First-principles data

single platinum atom substituted into the rhodium lattice 5.2 Å beneath the (110) face by r2SCAN+rVV10 on rescaled rev-vdW-DF2 geometries (remark: the same calculation in rev-vdW-DF2 missed its lab check on pure metals) → substitution energy (Pt taken from solid Pt, Rh returned to solid Rh) -0.06 eV